Pb2ZnO2I2 (C2/m) by r²SCAN+rVV10 -> electron effective mass 0.42 mₑ
monoclinic In₂AlGaP₂Sb₂ (#8) by DD-r²SCANH -> calculated E_gap 1.09 eV
Au2Al2Se3Te (C2), at 4 GPa by HSE -> calculated E_gap 1.89 eV
tetragonal BaZnGa₂Mg (#119) by r²SCAN -> phonon resistivity ρ_ph perpendicular to c at T = 300 K 24.61 μΩ·cm, phonon resistivity ρ_ph parallel to c at T = 300 K 17.00 μΩ·cm, electron-phonon coupling strength λ 0.433, electronic mean free path at T = 300 K 7.878 nm
KHCl2 (R-3m) by GGA-PBEsol -> elastic stiffness constant C33 23.81 GPa, elastic stiffness constant C44 1.36 GPa, ν_H 0.415, polycrystalline longitudinal elastic wave velocity v_l 3.165 km s⁻¹, transverse acoustic velocity v_T in polycrystalline form 1.203 km s⁻¹, Debye temperature from elastic constants 130.4 K
hexagonal CsIrTe₂ (#194) by PBEsol+SOC (remark: doubtful: it includes the strain energy of another functional's geometry) -> formation energy -0.49 eV per atom
Ag2CdSnSTe3 (Cm) by vdW-DF2 -> lowest zone-center optical phonon frequency (negative if imaginary) 23.13 cm⁻¹
A15 V₃Sn (#223), +0.5% biaxial strain in the (001) plane by CHGNet 0.3.0 (machine-learned potential) -> lowest zone-center optical phonon frequency (negative if imaginary) 84.36 cm⁻¹